Task: estimate the r2SCAN result for the (010) surface plane of FeMnB3 [Cmcm, No. 63] (remark: on (010), next to B and Fe, at a higher saddle than the lowest, with the bond at 1.74 Å).
Answer: transition-state energy for splitting N2 in r2SCAN 2.360 eV

Task: estimate the r2SCAN result for the (110) surface plane of C16 copper dialuminide (remark: on the second side of (110), nearest to Al, at a higher saddle than the lowest, with the bond at 1.23 Å).
Answer: transition-state energy for splitting N2 in r2SCAN 0.985 eV

Task: estimate the r2SCAN result for the (111) surface of beta-MoB [Cmcm] (remark: on (111), next to B and Mo, at a higher saddle than the lowest, with the bond at 1.91 Å).
Answer: transition-state energy for splitting N2 in r2SCAN 0.80 eV

Task: estimate the r2SCAN result for the (001) surface plane of PtTm4Ge3 [Pmm2, No. 25] (remark: on the first side of (001), next to Ge and Tm, at a higher saddle than the lowest, with the bond at 1.97 Å).
Answer: transition-state energy for splitting N2 in r2SCAN 0.743 eV